DFT results

| Formula | Method | Result |
|---|---|---|
| cubic Al(100) deposited on tetragonal InGaP2(001) [zincblende (100)], fit 3 | r2SCAN+rVV10 | shortest film–substrate distance 2.47 Å; dipole potential step across the interface -0.145 eV |
| hexagonal Ti(10-11) deposited on monoclinic InGa3N4(010) [wurtzite (11-20)] | r2SCAN+rVV10 | shortest film–substrate distance 1.97 Å; dipole potential step across the interface 0.193 eV |
| cubic Ag(110) deposited on tetragonal Ca4P2O(110), fit 3 | r2SCAN+rVV10 | shortest film–substrate distance 2.38 Å; dipole potential step across the interface 2.53 eV |
| cubic Ba3SnO(110) deposited on monoclinic Lu2Si2O7(110) | r2SCAN+rVV10 | shortest film–substrate distance 2.56 Å; dipole potential step across the interface -0.706 eV |
| tetragonal WSi2(001) deposited on orthorhombic Cu2HgSiSe4(010) | r2SCAN+rVV10 | shortest film–substrate distance 2.30 Å; dipole potential step across the interface 0.0657 eV |
| rhombohedral YOF(0001) deposited on cubic BP(111)A, fit 2 | r2SCAN+rVV10 | shortest film–substrate distance 2.71 Å |
| cubic Al(110) deposited on tetragonal Ag4SiO4(110), fit 3 | r2SCAN+rVV10 | shortest film–substrate distance 1.73 Å; dipole potential step across the interface 0.251 eV |
| rhombohedral Bi2GeTe4(0001) deposited on cubic Si(111), fit 3 | r2SCAN+rVV10 | shortest film–substrate distance 2.61 Å |
| cubic Nb(100) deposited on cubic Y2Ti2O7(100) | r2SCAN+rVV10 | shortest film–substrate distance 2.06 Å; dipole potential step across the interface -0.876 eV |
| cubic FeCo(110) deposited on rhombohedral KLaTe2(11-20) | r2SCAN+rVV10 | shortest film–substrate distance 2.62 Å; dipole potential step across the interface 1.93 eV |
| hexagonal Ru(10-10) deposited on monoclinic LaNbO4(110) | r2SCAN+rVV10 | shortest film–substrate distance 2.09 Å; dipole potential step across the interface 2.20 eV |
| tetragonal NbRu(111) deposited on cubic BaZrO3(100), fit 2 | r2SCAN+rVV10 | shortest film–substrate distance 2.06 Å; dipole potential step across the interface 0.502 eV |